Simulation summary

According to r²SCAN+rVV10, a surface Si atom (bonded to O and 2 Si, and to C of the adsorbate; 1.4 Å below the adsorbate-free surface's top heavy atom) beside reacted CH2 (inserted into a surface Si-Si bond) on Si(100)-(2×1), with one OH and one H on each dimer, and every OH on the same side of the row (coverage 0.85 per nm²) (remark: the surface is metastable, as it has a lower form; other products may be lower) has a silicon–oxygen bond length of 1.67 Å, a minimum Si–Si bond length of 2.35 Å, a longest Si–Si bond length of 2.36 Å and a Si–C bond length to the adsorbate of 1.88 Å.

According to r²SCAN+rVV10, a Si atom (bonded to O and 3 C) of intact adsorbed SiMe3(OH) on Cu(111) (clean surface) (surface coverage 1.14 nm⁻²) has a silicon–oxygen bond length of 1.69 Å, a minimum bond distance r$_{min}$(Si–C) of 1.85 Å, a d$_{max}$(Si–C) of 1.86 Å and a Δz above the uppermost heavy atom of the adsorbate-free surface of 3.6 Å.